formula & system & functional & remark & C_Q(¹⁷O) [MHz] \\
\hline
a-InGaZnO$_4$ at a low density of 5.24 g/cm³ & O atom (bonded to 2 Ga and 1 Zn at 1.83 to 1.94 Å), defect-free, melt-quenched sample 4 & LAK on r²SCAN geometries & such values missed their lab check; a learned potential made the glass & 4.50 \\